* Sn2Ti3S5Se5 (space group P3m1): OFR2 near-Fermi-level density of states (DOS, window half-width ≈ 0.4 eV) 0.254 states/eV per atom